ZnInGaO4 [R3m], N on O's site, on the 3a site with 3 Ga neighbours at a mean 1.91 Å / HSE (remark: the host's gap may be too narrow; not checked against measurements) / (0/−1) defect level above the top of the valence band: 2.30 eV / (0/−1) defect level below the bottom of the conduction band: 0.74 eV
tungstenite (tungsten disulfide) [P63/mmc], N_S center / HSE (remark: may be too deep; not checked against measurements) / (0/−1) defect level above the top of the valence band: 0.32 eV / (0/−1) defect level below the bottom of the conduction band: 1.27 eV
alpha-quartz SiO2 [P3221], B on O's site / DD-RSH-CAM (remark: the host's gap may be too wide) / (0/−1) defect level above the top of the valence band: 7.50 eV / (0/−1) defect level below the bottom of the conduction band: 3.42 eV / (−1/−2) defect level above the top of the valence band: 8.68 eV / (−1/−2) defect level below the bottom of the conduction band: 2.25 eV / (−2/−3) defect level above the top of the valence band: 10.15 eV / (−2/−3) defect level below the bottom of the conduction band: 0.77 eV
alpha-quartz GeO2 [P3121], interstitial F / r2SCAN with HSE06 band edges (remark: a lower state may be missing; the guest may have taken a host atom's site; the host's gap may be too narrow; the carriers probably lie mostly on the host's atoms) / (+2/+1) defect level above the top of the valence band: 1.32 eV / (+2/+1) defect level below the bottom of the conduction band: 4.17 eV
single-atom Bi adsorbate on free-standing penta-PdSe2 monolayer / HSE (remark: such values missed their lab check) / (+1/0) defect level above the top of the valence band: 0.51 eV / (+1/0) defect level below the bottom of the conduction band: 1.71 eV / absolute (+1/0) transition level (vacuum level = 0): -5.47 eV / (0/−1) defect level above the top of the valence band: 1.76 eV / (0/−1) defect level below the bottom of the conduction band: 0.45 eV / absolute (0/-1) transition level (vacuum level = 0): -4.21 eV
ferroelectric lithium tantalate, Ru_Li center / DD-RSH-CAM (remark: less sure for a partly filled d or f shell; a charge may not be stable) / (+1/0) defect level above the top of the valence band: 5.71 eV / (+1/0) defect level below the bottom of the conduction band: 0.91 eV / (0/−1) defect level above the top of the valence band: 5.78 eV / (0/−1) defect level below the bottom of the conduction band: 0.84 eV
monoclinic hafnium oxide, Cu_i center / HSE (remark: a lower state may be missing; less sure for a partly filled d or f shell; the host's gap may be too narrow; this method missed its lab check) / (+3/+2) defect level above the top of the valence band: 0.54 eV / (+3/+2) defect level below the bottom of the conduction band: 5.14 eV / (+2/+1) defect level above the top of the valence band: 2.44 eV / (+2/+1) defect level below the bottom of the conduction band: 3.24 eV / (+1/−1) defect level above the top of the valence band: 4.85 eV / (+1/−1) defect level below the bottom of the conduction band: 0.83 eV
diamond cubic silicon, Nb_i center, μ_tot(q = 0) = 1 μB, μ_tot(q = -1) = 0 μB / HISS (remark: this method missed its lab check) / (0/−1) defect level above the top of the valence band: 1.25 eV / (0/−1) defect level below the bottom of the conduction band: 0.17 eV; vs experiment: Si (Fd-3m): defect level below the conduction band 0.28 eV (single crystal, for Nb, acceptor, interstitial, DLTS)